Simulation summary

amorphous phase of In-Ga-Zn-O with 1:4:1 cation stoichiometry, 12 In atoms, sample 7, generated by quenching, no defect introduced by r²SCAN with semicore states (remark: such values missed their lab check, which had only other elements; a learned potential made the glass) → avg. ¹¹⁵In QCC magnitude (C_Q, all sites) 197 MHz, ⟨abs(C_Q)⟩ of ¹¹⁵In over the 6 sites with 5 In–O bonds each 186 MHz, ⟨abs(C_Q)⟩ of ¹¹⁵In over the 6 sites with 6 In–O bonds each 207 MHz
amorphous indium-zinc oxide (1:2 In:Zn), 24 In atoms, sample 5, generated by quenching, no defect introduced by r²SCAN with semicore states (remark: such values missed their lab check, which had only other elements; a learned potential made the glass) → avg. ¹¹⁵In QCC magnitude (C_Q, all sites) 204 MHz, ⟨abs(C_Q)⟩ of ¹¹⁵In over the 3 sites with 4 In–O bonds each 221 MHz, ⟨abs(C_Q)⟩ of ¹¹⁵In over the 7 sites with 5 In–O bonds each 252 MHz, ⟨abs(C_Q)⟩ of ¹¹⁵In over the 14 sites with 6 In–O bonds each 177 MHz
amorphous indium-gallium oxide (1:2 In:Ga), 24 In atoms, sample 5, generated by quenching, no defect introduced by LAK on r²SCAN geometries (remark: such values missed their lab check, which had only other elements; a learned potential made the glass) → avg. ¹¹⁵In QCC magnitude (C_Q, all sites) 220 MHz, ⟨abs(C_Q)⟩ of ¹¹⁵In over the 15 sites with 5 In–O bonds each 219 MHz, ⟨abs(C_Q)⟩ of ¹¹⁵In over the 9 sites with 6 In–O bonds each 223 MHz
amorphous In-Ga oxide (In:Ga = 3:1), 54 In atoms, defect-free, quenched sample 7 by r²SCAN with semicore states (remark: such values missed their lab check, which had only other elements; a learned potential made the glass) → avg. ¹¹⁵In QCC magnitude (C_Q, all sites) 233 MHz, ⟨abs(C_Q)⟩ of ¹¹⁵In over the 3 sites with 4 In–O bonds each 296 MHz, ⟨abs(C_Q)⟩ of ¹¹⁵In over the 16 sites with 5 In–O bonds each 235 MHz, ⟨abs(C_Q)⟩ of ¹¹⁵In over the 32 sites with 6 In–O bonds each 231 MHz, ⟨abs(C_Q)⟩ of ¹¹⁵In over the 3 sites with 7 In–O bonds each 194 MHz